DFT results

Crystal & System & Method & Remark & Result \\
\hline
gaseous GeCl3(OSiH3) & name: trichloro(siloxy)germane & ωB97M-V//ωB97X-D3(BJ) & the ion is at best metastable & change in the cation's energy on relaxing from the neutral's geometry -0.97 eV \\
gaseous MoCpH(CO)2 & name: dicarbonyl(cyclopentadienyl)hydridomolybdenum & ωB97M-V//ωB97X-D3(BJ) & a ground state's spin is unsure & change in the cation's energy on relaxing from the neutral's geometry -0.35 eV; change in the anion's energy on relaxing from the neutral's geometry -0.41 eV \\
gaseous Al(iPr)2 & name: diisopropylaluminium & ωB97M-V//ωB97X-D3(BJ) & - & change in the cation's energy on relaxing from the neutral's geometry -0.76 eV; change in the anion's energy on relaxing from the neutral's geometry -0.27 eV \\
gaseous In(OH)2 & name: dihydroxoindium & ωB97M-V//ωB97X-D3(BJ) & - & change in the cation's energy on relaxing from the neutral's geometry -0.95 eV; change in the anion's energy on relaxing from the neutral's geometry -0.47 eV \\
gaseous PtOBr2 & name: dibromooxoplatinum & ωB97M-V//ωB97X-D3(BJ) & a ground state's spin is unsure; spin-contaminated; lacks the spin-orbit correction & change in the cation's energy on relaxing from the neutral's geometry -0.56 eV \\
gaseous Nb(OMe)2 & name: dimethoxoniobium & ωB97M-V//ωB97X-D3(BJ) & - & change in the cation's energy on relaxing from the neutral's geometry -0.09 eV; change in the anion's energy on relaxing from the neutral's geometry -0.02 eV \\
gaseous GaMe(OEt) & name: ethoxo(methyl)gallium & ωB97M-V//ωB97X-D3(BJ) & - & change in the cation's energy on relaxing from the neutral's geometry -1.18 eV; change in the anion's energy on relaxing from the neutral's geometry -0.40 eV \\
gaseous IrS3 & name: iridium trisulfide & ωB97M-V//ωB97X-D3(BJ) & spin-contaminated; lacks the spin-orbit correction & change in the cation's energy on relaxing from the neutral's geometry (the cation is rearranged) -0.06 eV \\
gaseous Hf(OMe)2 & name: dimethoxohafnium & ωB97M-V//ωB97X-D3(BJ) & - & change in the cation's energy on relaxing from the neutral's geometry -0.45 eV \\
gaseous CHI2 & name: diiodomethyl radical & ωB97M-V//ωB97X-D3(BJ) & - & change in the cation's energy on relaxing from the neutral's geometry -0.08 eV; change in the anion's energy on relaxing from the neutral's geometry -0.91 eV \\
gaseous Si(CF3)Cl & name: chloro(trifluoromethyl)silicon & ωB97M-V//ωB97X-D3(BJ) & - & change in the cation's energy on relaxing from the neutral's geometry -0.49 eV; change in the anion's energy on relaxing from the neutral's geometry -0.23 eV \\
gaseous InO(OH) & name: hydroxooxoindium & ωB97M-V//ωB97X-D3(BJ) & - & change in the cation's energy on relaxing from the neutral's geometry -0.21 eV; change in the anion's energy on relaxing from the neutral's geometry -0.89 eV \\
gaseous Si(OMe)3(OiPr) & name: isopropoxytrimethoxysilane & ωB97M-V//ωB97X-D3(BJ) & - & change in the cation's energy on relaxing from the neutral's geometry -0.81 eV \\
gaseous InH3(AsH3) & name: (arsine)trihydridoindium & ωB97M-V//ωB97X-D3(BJ) & - & change in the cation's energy on relaxing from the neutral's geometry (the cation is in loosely held pieces) -2.50 eV \\
gaseous SiBr(OMe)3 & name: bromotrimethoxysilane & ωB97M-V//ωB97X-D3(BJ) & - & change in the cation's energy on relaxing from the neutral's geometry -0.72 eV \\
gaseous Pt(CO)3(NH3) & name: amminetricarbonylplatinum & ωB97M-V//ωB97X-D3(BJ) & - & change in the cation's energy on relaxing from the neutral's geometry -1.12 eV; change in the anion's energy on relaxing from the neutral's geometry (the anion is in loosely held pieces) -0.99 eV \\
gaseous Sn(allyl)Me3 & name: (allyl)trimethyltin & ωB97M-V//ωB97X-D3(BJ) & - & change in the cation's energy on relaxing from the neutral's geometry -0.81 eV \\
gaseous H2 & name: hydrogen & ωB97M-V//ωB97X-D3(BJ) & - & change in the cation's energy on relaxing from the neutral's geometry -1.05 eV \\
gaseous Hf(iPr)Cl3 & name: trichloro(isopropyl)hafnium & ωB97M-V//ωB97X-D3(BJ) & - & change in the cation's energy on relaxing from the neutral's geometry -0.78 eV; change in the anion's energy on relaxing from the neutral's geometry -0.61 eV \\
gaseous Hf(OtBu)3 & name: tris(tert-butoxo)hafnium & ωB97M-V//ωB97X-D3(BJ) & - & change in the cation's energy on relaxing from the neutral's geometry -0.32 eV; change in the anion's energy on relaxing from the neutral's geometry -0.03 eV \\
gaseous AlMe2(Me-amd) & name: (N,N'-dimethylacetamidinato)dimethylaluminium & ωB97M-V//ωB97X-D3(BJ) & - & change in the cation's energy on relaxing from the neutral's geometry -0.29 eV \\
gaseous TaCl4(NMe2) & name: tetrachloro(dimethylamido)tantalum & ωB97M-V//ωB97X-D3(BJ) & - & change in the cation's energy on relaxing from the neutral's geometry -1.17 eV; change in the anion's energy on relaxing from the neutral's geometry -0.31 eV \\
gaseous Fe(CO) & name: carbonyliron & ωB97M-V//ωB97X-D3(BJ) & a ground state's spin is unsure; the neutral has a lower form & change in the cation's energy on relaxing from the neutral's geometry -0.04 eV \\
gaseous MoCl6 & name: molybdenum hexachloride & ωB97M-V//ωB97X-D3(BJ) & - & change in the cation's energy on relaxing from the neutral's geometry (the cation is rearranged) -2.44 eV; change in the anion's energy on relaxing from the neutral's geometry -0.23 eV \\